First-principles data

## CuF<sub>3</sub>Rb in #140, evaluated at temperature T = 300 K
r²SCAN results
lattice thermal conductivity κ<sub>L</sub>: 2.3 W/mK
isotopically pure κ<sub>ph</sub>: 2.3 W/mK
κ<sub>L</sub> at 100 nm grain size: 2.0 W/mK
lattice thermal diffusivity: 0.89 mm²/s
isochoric heat capacity per unit volume: 2.61 MJ/(m³ K)
specific-heat-weighted anharmonic phonon linewidth in percent of frequency: 4.0